Simulation summary

With r2SCAN on r2SCAN+rVV10 geometries, we obtain for a C atom (in C2H5Zn; bonded to 2 H, C and Zn) of reacted ZnEt2 (split into C2H6OZn (with OH from the slab, on O) and C2H5 (on Ge)) on Ge(100)-(2×1) with one OH and one H coadsorbed on each dimer in a non-alternating arrangement along the row (at a coverage of 0.78/nm²) (remark: other products may be lower) a ground-state partial charge on C from Bader analysis of -0.28 e, a final-state Bader charge of C, including the core-hole charge of -1.11 e and a ΔN_Bader of the adsorbate (core-hole state minus ground state, overestimates charge transfer) of 0.21.
Calculations on a C atom (in C6H14N; bonded to H, N and 2 C; one of 2 alike) of the adsorbed product of the step SiH3(NiPr2) → SiH3* + NiPr2* on bare Co(0001) (coverage 1.19 per nm²) with r2SCAN on r2SCAN+rVV10 geometries (remark: the product may have lower forms) yield a ground-state partial charge on C from Bader analysis of 0.38 e, a final-state Bader charge of C, including the core-hole charge of -0.70 e and a ΔN_Bader of the adsorbate (core-hole state minus ground state, overestimates charge transfer) of 0.60.
Calculations on a C atom (bonded to H and 2 C; C-C 1.36 to 1.42 Å; one of 2 alike) of intact adsorbed HfCp(NMe2)3 on pristine (0001) facet of β-phase Si₃N₄ (at a coverage of 0.67/nm²) with r2SCAN on r2SCAN+rVV10 geometries (remark: the surface is metastable, as it has a lower form; partly dissociated, with a bond stretched by over 18%; at best metastable, as a reacted form is lower) yield a ground-state partial charge on C from Bader analysis of -0.08 e, a final-state Bader charge of C, including the core-hole charge of -1.26 e, a ΔN_Bader of the adsorbate (core-hole state minus ground state, overestimates charge transfer) of 0.23 and a range of initial-state C 1s core-level shifts among like atoms (max − min) of 0.34 eV.
Calculations on a C atom (bonded to 3 H and Ga; C-Ga 2.00 Å; one of 2 alike) of intact adsorbed GaMe3 on hydroxyl-covered monoclinic ZrO₂(-111) with a bridging OH density of 4.5 × 10¹⁴ cm⁻² (at a coverage of 0.75/nm²) with r2SCAN on r2SCAN+rVV10 geometries (remark: a bond of the surface opens) yield a ground-state partial charge on C from Bader analysis of -0.45 e, a final-state Bader charge of C, including the core-hole charge of -1.22 e and a ΔN_Bader of the adsorbate (core-hole state minus ground state, overestimates charge transfer) of 0.13.
With r2SCAN on r2SCAN+rVV10 geometries, we obtain for a C atom (in C3H8N; bonded to 3 H and N) of reacted Hf(NEtMe)4 (split into C9H24HfN3 (on Al and N) and C3H8N (on Al)) on pristine AlN (10-10) facet (at a coverage of 0.59/nm²) (remark: other products may be lower) a ground-state partial charge on C from Bader analysis of 0.33 e, a final-state Bader charge of C, including the core-hole charge of -0.78 e and a ΔN_Bader of the adsorbate (core-hole state minus ground state, overestimates charge transfer) of 0.16.
Calculations on a C atom (bonded to 2 F and C, and to O of the surface) of intact adsorbed hexafluorobutadiene on clean m-HfO₂(001) (at a coverage of 0.95/nm²) with r2SCAN on r2SCAN+rVV10 geometries (remark: the surface is metastable, as it has a lower form; at best metastable, as a reacted form is lower; a bond of the surface opens) yield a ground-state partial charge on C from Bader analysis of 1.72 e.
With r2SCAN on r2SCAN+rVV10 geometries, we obtain for a C atom (in C3H9Si; bonded to 3 H and Si; one of 3 alike) of the adsorbed product of the step O-H* + SiMe3(NMe2) → O-SiMe3* + HNMe2 on hydroxylated α-Al2O3(0001), with 5.1 terminal OH and 5.1 bridging OH per nm² (coverage 0.73 per nm²) (remark: the product may have lower forms) a ground-state partial charge on C from Bader analysis of -0.74 e, a final-state Bader charge of C, including the core-hole charge of -1.39 e, a ΔN_Bader of the adsorbate (core-hole state minus ground state, overestimates charge transfer) of 0.07 and a range of initial-state C 1s core-level shifts among like atoms (max − min) of 0.41 eV.
With r2SCAN on r2SCAN+rVV10 geometries, we obtain for a C atom (in C6H5CoO; bonded to H, 2 C and Co; one of 5 alike) of the adsorbed product of the step CoCp(CO)2 → Co(C5H5)(CO)* + CO* on adsorbate-free Pd (111) facet (at a coverage of 0.95/nm²) (remark: may be in another magnetic state; the product may have lower forms) a ground-state partial charge on C from Bader analysis of -0.11 e, a final-state Bader charge of C, including the core-hole charge of -1.25 e, a ΔN_Bader of the adsorbate (core-hole state minus ground state, overestimates charge transfer) of 0.77 and a range of initial-state C 1s core-level shifts among like atoms (max − min) of 0.08 eV.
With r2SCAN on r2SCAN+rVV10 geometries, we obtain for a C atom (in C7H11NZr; bonded to 3 H and N; one of 2 alike) of the adsorbed product of the step O-H* + O-Zr(C5H5)(NMe2)2* → (O)2Zr(C5H5)(NMe2)* + HNMe2 (earlier: ZrCp(NMe2)3 binds at O-H and loses NMe2 as HNMe2) on hydroxylated hexagonal La₂O₃(0001) with a surface OH concentration of 10.0 × 10¹⁴ cm⁻² (at a coverage of 0.83/nm²) (remark: one of several forms of this termination; the surface is metastable, as it has a lower form; the product may have lower forms; a little less sure, as it converged slowly) a final-state Bader charge of C, including the core-hole charge of -0.76 e and a ΔN_Bader of the adsorbate (core-hole state minus ground state, overestimates charge transfer) of 0.14.
With r2SCAN on r2SCAN+rVV10 geometries, we obtain for a C atom (bonded to 2 C, and to 3 Cu of the surface; one of 2 alike) of intact adsorbed 3-hexyne on bare Cu(111) (coverage 0.67 per nm²) a ground-state partial charge on C from Bader analysis of -0.39 e, a final-state Bader charge of C, including the core-hole charge of -1.23 e and a ΔN_Bader of the adsorbate (core-hole state minus ground state, overestimates charge transfer) of 0.95.
With r2SCAN on r2SCAN+rVV10 geometries, we obtain for a C atom (in a molecule with no bond to the surface; bonded to 3 H and C; one of 3 alike) of intact adsorbed Sb(OEt)3 on hydroxylated α-cristobalite SiO₂(101) (single silanols, 4.9 OH/nm²) (at a coverage of 0.61/nm²) (remark: less sure, as electrons probably drifted into a level that the hole pulls down) a final-state Bader charge of C, including the core-hole charge of -1.08 e and a ΔN_Bader of the adsorbate (core-hole state minus ground state, overestimates charge transfer) of 0.05.
With r2SCAN on r2SCAN+rVV10 geometries, we obtain for a C atom (bonded to 2 O and C) of intact adsorbed acetic acid on pristine Cu₂O (111) facet (at a coverage of 0.81/nm²) (remark: another termination may be more stable; the surface is metastable, as it has a lower form; includes a rearrangement of the slab; less sure, as electrons probably drifted into a level that the hole pulls down) a final-state Bader charge of C, including the core-hole charge of 0.40 e and a ΔN_Bader of the adsorbate (core-hole state minus ground state, overestimates charge transfer) of 0.62.
With r2SCAN on r2SCAN+rVV10 geometries, we obtain for a C atom (bonded to H and 2 C, and to 2 W of the surface; one of 3 alike) of intact adsorbed HfCp(NMe2)3 on adsorbate-free W (110) facet (at a coverage of 0.88/nm²) (remark: partly dissociated, with a bond stretched by over 18%) a ground-state partial charge on C from Bader analysis of -0.37 e, a final-state Bader charge of C, including the core-hole charge of -1.20 e, a ΔN_Bader of the adsorbate (core-hole state minus ground state, overestimates charge transfer) of 0.85 and a range of initial-state C 1s core-level shifts among like atoms (max − min) of 0.07 eV.
With r2SCAN on r2SCAN+rVV10 geometries, we obtain for a C atom (in C2H5; bonded to 2 H and C, and to Ir of the surface; one of 2 alike) of reacted GaEt3 (split into C2H5Ga (on Ir) and 2 × C2H5 (on Ir)) on adsorbate-free Ir (111) facet (at a coverage of 0.98/nm²) (remark: other products may be lower) a ground-state partial charge on C from Bader analysis of -0.10 e, a final-state Bader charge of C, including the core-hole charge of -1.05 e and a ΔN_Bader of the adsorbate (core-hole state minus ground state, overestimates charge transfer) of 0.78.
With r2SCAN on r2SCAN+rVV10 geometries, we obtain for a C atom (in C8H13Pt; bonded to H and 2 C, and to Si of the surface) of reacted Pt(MeCp)Me3 (split into C8H13Pt (on Ge and Si) and CH3 (on Si)) on clean p(2×2)-reconstructed Si₀.₅Ge₀.₅(100) surface with asymmetric dimers (at a coverage of 0.82/nm²) (remark: one random arrangement of the alloy; other products may be lower) a ground-state partial charge on C from Bader analysis of -0.51 e, a final-state Bader charge of C, including the core-hole charge of -1.35 e and a ΔN_Bader of the adsorbate (core-hole state minus ground state, overestimates charge transfer) of 0.31.
Calculations on a C atom (bonded to 2 C and N, and to C of the surface) of intact adsorbed aniline on 4H-SiC (11-20), clean (at a coverage of 0.93/nm²) with r2SCAN on r2SCAN+rVV10 geometries yield a ground-state partial charge on C from Bader analysis of 0.28 e, a final-state Bader charge of C, including the core-hole charge of -0.66 e and a ΔN_Bader of the adsorbate (core-hole state minus ground state, overestimates charge transfer) of 0.71.